Computed values

- Sc4AsP2S (space group #65): HSE06 theoretical band gap 0.00 eV